When Ta2As4O11 in No. 2 is calculated with r2SCAN, the bulk modulus is 36 GPa.
We ran r2SCAN on CaNi3ZnAl in No. 10 and found that its bulk modulus is 113 GPa.
We ran r²SCAN+rVV10 on Cu2BeGeSe4 in No. 82 and found that its bulk modulus is 75 GPa.
We ran r2SCAN on In2Si2O7 in C2/m and found that its bulk modulus is 171 GPa.
When MgNi4As2 in No. 136 is calculated with r2SCAN, the bulk modulus is 150 GPa.
We ran r²SCAN+rVV10 on Mg2O(OH)2 in No. 164 and found that its bulk modulus is 72 GPa.
When Pd2MnAl in I4/mmm is calculated with PBEsol, the bulk modulus is 166 GPa.
When Sc3SiTe2 in No. 164 is calculated with r2SCAN, the bulk modulus is 68 GPa.